Crystal; System; Functional; Remark; Transition level above valence band of amorphous In2O3 (0/-1) [eV]
O-deficient site (V_O) with added N close to the a-HfO2/a-In2O3 interface; in the amorphous HfO2, 5.4 Å away from interface 1; r2SCAN meta-GGA; "one site in one model; a metastable level in HSE06; the same calculation in HSE06 missed its lab check"; 0.60